DFT results

Task: estimate the r2SCAN+rVV10 result for Y2Co2Se5 in C2/m.
Answer: maximum local moment m_max 2.25 μB, magnetic polarization J 0.00 T, absolute spin polarisation at the Fermi level 0.00 % and energy of the lowest non-ferromagnetic order relative to the ferromagnetic state -127 meV per magnetic atom